DFT results

Formula & Space group & System & Theory & Remark & Result \\
\hline
surface decomposition of CH2C(CH)CH2* to CH2C(C)CH2* + H* on the Si termination of tetragonal-phase MoSi2(112) & - & - & rev-vdW-DF2 & this method missed its lab check & activation barrier from the adsorbed reactant 1.25 eV \\
wurtzite AlN & P63mc & C on N's site next to a vacancy of N, charge +3, spin 1/2, about Cs symmetry, nucleus: Al with 2 N at 1.80 Å and 1 C at 1.89 Å, 1.89 Å from the atom with the most spin & PBEsol on HSE06 geometries & the isotropic part lacks core polarization & isotropic ²⁷Al hyperfine coupling a -33.4 MHz; axial ²⁷Al hyperfine coupling b (A∥ = a + 2b) -1.41 MHz \\